DFT results

Crystal, Symmetry, Functional, Result
xenotime HoO4P, -, r2SCAN shifted to the HSE06 gap, long-wavelength refractive index 1.73; electronic part of the relative permittivity (ε_el) 3.00; index of refraction at 589 nm 1.75; double refraction at long wavelengths 0.071; birefringence at 589 nm 0.073; Abbe value 75
Ga4NiSc5, "P4/mmm, tetragonal", DFT (r2SCAN), incompressibility 90 GPa
Cu4Ge3La2Si, "P-4m2, tetragonal", DFT (r2SCAN), R(450 nm) 51 %; R(550 nm) 50 %; R(633 nm) 50 %; R(650 nm) 50 %
PtGeSb, P21/c, DFT (r2SCAN), NN Pt–Ge separation 2.50 Å; NN Ge–Sb separation 2.68 Å
AcH2F6, C2/m, DFT (r2SCAN), mean atomic volume 12.6 Å3/atom
AlHO5S, "C2/c, monoclinic", r2SCAN + SOC, energy separation of the spin-split valence bands 0.00 meV; valence-band spin-splitting coefficient α 0.00 eV Å; CB spin splitting 0.00 meV; CB spin-splitting coefficient α 0.00 eV Å
Bi6Ce2Sr3Th, "C2/m, monoclinic", r2SCAN+rVV10, net magnetic moment μ 0.00 μB per atom
Cs2NaAlCl6, Fm-3m, r2SCAN+rVV10 shifted to the HSE06 gap, long-wavelength refractive index 1.71; electronic part of the relative permittivity (ε_el) 2.92; index of refraction at 589 nm 1.73; Abbe value 51; absorption threshold for vertical transitions at α = 1 μm⁻¹ 5.96 eV; computed excess of the optical onset over the energy gap 0.38 eV